* 7-cation-layer free-standing (0001) slab of hexagonal wurtzite ZnO (P63mc), 2×2 cell, with 2 × (OH⁻ added on the positive face and H⁺ added on the negative face), doped with 1 In for Zn and 1 N for O per 36 Å² cell, dopants in the middle layers: r2SCAN+rVV10 (remark: not checked against measurements) mean effective coordination number of In 3.9, mean bond length of In 2.063 Å, mean Bader charge of In 1.70 e, mean number of cations bound to N 4, mean bond length of N 1.940 Å, mean Bader charge of N -1.48 e
* a-InGaZnO4 terminated by OH at an areal density of 6.9 nm⁻², band of the bend of OH bonded to Ga and In (the 3rd highest in wavenumber of 4 such; 2 modes per cell) at the reacting site before the step O-H* + O-AlCl2* → (O)2AlCl* + HCl (earlier: AlCl3 monomer binds at O-H and loses Cl as HCl), supercell cross-section 1.2 nm²: rev-vdW-DF2 (remark: such values missed their lab check in r2SCAN+rVV10; one small patch, and a learned potential made the glass; other bonds also changed, which the equation doesn't show) harmonic wavenumber (intensity-weighted mean) 836 cm-1
* alpha-quartz SiO2 (P3_221), Cu interstitial complexed with a substitutional Ge impurity at the Si site (Cu_i–Ge_Si), charge +2, spin 1/2, about C1 symmetry, nucleus: Si with 4 O at 1.57 to 1.69 Å, 2.75 Å from the atom with the most spin: HSE06 hybrid DFT net spin on the atom (in its Voronoi cell) -0.001 electrons, net d spin on the atom (in its PAW sphere) -0.001 electrons
* fluorine-terminated m-HfO2(-111) with a F surface density of 18.3 nm⁻², etch step HBr(g) → Br (on 1 Hf) + H (on 1 O), with the surface's Hf-F and Hf-F formed, and O-Hf and Hf-F parted (HBr splitting its H-Br bond, starting over Hf and O), 1.31 nm^2 surface supercell: ωB97M-V//r2SCAN+rVV10 (remark: not checked against measurements; a higher saddle may lie on the way; the saddle covers only a later part of the step; the saddle covers only part of the step; the surface is metastable, as it has a lower form) reverse barrier 0.14 eV
* chd adsorbed on Ru(0001) precovered with 1.9 (MeCp) per nm², 1.59 nm² cell, chd: 1,3-cyclohexadiene: RPBE//rev-vdW-DF2 (remark: the same calculation in rev-vdW-DF2 missed its lab check on clean surfaces; the clean surface's cell may differ in width) change in adsorption energy from the clean surface (positive if weaker) 0.68 eV
* SiH3Cl* → SiH3* + Cl* on NiSi(111), Ni/Si termination, 1.9 OCH(CH3)CH2NMe2 per nm² precoverage, 1.54 nm² cell, dmap: 1-dimethylamino-2-propoxide: RPBE//rev-vdW-DF2 (remark: not checked against measurements; the layer has a lower arrangement that the search missed) reaction energy (each species adsorbed separately) -0.96 eV
* initially bare Nb(110), after adsorbing 1.1 Br per nm², reaction HBr(g) → Br(surface) + 1/2 H2(g), 0.92 nm² cell: rev-vdW-DF2//r2SCAN+rVV10 (remark: r2SCAN+rVV10 missed its lab check) mean reaction energy (from zero up to this coverage) -2.75 eV
* reaction Ir(hfac)(CO)2* → Ir(CO)2* + hfac* on Ir(211) precovered with 7.7 CO per nm², 1.82 nm² cell, hfac: hexafluoroacetylacetonate: harmonic transition-state theory on RPBE//rev-vdW-DF2 (remark: it may split as it lands; only an estimate, as no saddle converged; may be too fast, as any rise to the separated fragments isn't counted; the reactant is unbound in this method, so this means little) log10 of the forward rate constant in s⁻¹ (200 °C) 7.4, log10 of the forward rate constant in s⁻¹ (300 °C) 8.5, log10 of the forward rate constant in s⁻¹ (400 °C) 9.2
* fluorinated α-Al2O3(0001), with 10.2 F per nm², reaction Al(SCH3)2* + F* → Al vacancy + AlF(SCH3)2(g) at a top Al atom (originally bonded to 3 F and 3 O), in a rebuilt form of the surface, 1.37 nm² cell: ωB97M-V//r2SCAN+rVV10 (remark: not checked against measurements; the surface has many rebuilt forms, and lower ones may exist) desorption energy of the etch product 5.61 eV
* monoclinic Ga2O3, substitutional Zn impurity at the Ga site (Zn_Ga), Ga site type: 4 × O at mean 1.84 Å, spin polarization 2 μB at q = +1 and 1 μB at q = 0, metastable minimum used for q = 0: r2SCAN meta-GGA (remark: one charge would lose its carrier to a band; from an extrapolated curve; such barriers missed their lab check, and real ones can be far lower) classical capture barrier from the configuration-coordinate curves (electron capture at charge +1) 1.63 eV, Marcus capture barrier (electron capture at charge +1) 1.97 eV
* bare GaAs(110), F atom (bonded to B; F-B 1.34 Å) of intact adsorbed BF3, coverage 0.74 per nm²: r2SCAN ΔSCF on r2SCAN+rVV10 geometries (remark: its lab check passed, but had no case like this) core-level F 1s binding energy (from the vacuum level of the adsorbate-free surface, calibrated to one measured line) 690.97 eV
* TiSi (Pnma), single additional Pt atom, in a Si site, the original Si pushed off it: r2SCAN meta-GGA Bader charge of Pt -2.34 e, magnetic moment of Pt 0 μB, relaxation volume 23.8 Å³, shortest Pt-Si distance 2.25 Å, shortest Pt-Ti distance 2.65 Å
* amorphous indium-zinc oxide (1:2 In:Zn), O atom (bonded to 1 In and 4 Zn; to 1 In and 3 Zn without the defect; 2.89 Å from the defect) at an O vacancy holding one H (charge +1; as H on metal; the missing O was bonded to 1 In and 3 Zn; nearest metals Zn at 1.9 Å, Zn at 2.0 Å, In at 2.3 Å, Zn at 2.6 Å and Zn at 3.4 Å): HSE06 on r2SCAN geometries (remark: such values missed their lab check; a learned potential made the glass) quadrupole coupling C_Q of ¹⁷O -2.36 MHz
* amorphous indium-gallium oxide (1:2 In:Ga), O atom (bonded to 1 In and 2 Ga; 2.69 Å from the defect) at an O vacancy holding one H (charge +1; as H on metal; the missing O was bonded to 3 Ga; nearest metals Ga at 1.9 Å, Ga at 1.9 Å, Ga at 2.6 Å, In at 3.2 Å and Ga at 3.3 Å): LAK on r2SCAN geometries (remark: such values missed their lab check; a learned potential made the glass) quadrupole coupling C_Q of ¹⁷O 5.25 MHz
* bare (0001)-oriented β-Si3N4 surface, N atom (bonded to 2 C and Zr, and to Si of the surface; one of 3 alike) of intact adsorbed ZrCp(NMe2)3, at a coverage of 0.67/nm²: r2SCAN ΔSCF on r2SCAN+rVV10 geometries (remark: not checked against measurements; the surface is metastable, as it has a lower form; partly dissociated, with a bond stretched by over 18%) core-level N 1s binding-energy shift (relative to N bonded to 2 C and Zr in gaseous ZrCp(NMe2)3, a mean over 3 such atoms) 1.83 eV, initial-state part of the N 1s shift (relative to N bonded to 2 C and Zr in gaseous ZrCp(NMe2)3, a mean over 3 such atoms) 2.71 eV, final-state (screening) part of the N 1s shift (relative to N bonded to 2 C and Zr in gaseous ZrCp(NMe2)3, a mean over 3 such atoms) -0.88 eV
* W on Mo's site in free-standing monolayer MoS2 (2H) under 2% biaxial tension: HSE06 hybrid DFT (remark: such sites, shapes and spins missed their lab check) net spin moment (charge 0) 0.0 μB, distance from the W atom to its nearest neighbour, S (charge 0) 2.40 Å, Bader charge of the W atom (charge 0) 1.54 e